DFT results

* TiCl4 on bare, buckled-dimer Si0.5Ge0.5(100) with p(2×2) periodicity, coverage 0.82 per nm², reacted: split into TiCl3 (on Ge and Si) and Cl (on Si), 1 Ti-Cl bond opened: r²SCAN+rVV10 (remark: this method missed its lab check; one random arrangement of the alloy; other products may be lower) adsorption energy of the reacted state relative to the gas-phase molecule (negative if exothermic) -2.17 eV
* SiCl4 on the bare Si(111) (2×2) adatom–rest-atom surface, coverage 0.65 per nm², reacted: split into SiCl3 (on Si) and Cl (on Si), 1 Si-Cl bond opened: rev-vdW-DF2//r²SCAN+rVV10 (remark: the same calculation in r2SCAN+rVV10 missed its lab check; other products may be lower) adsorption energy of the reacted state relative to the gas-phase molecule (negative if exothermic) -2.21 eV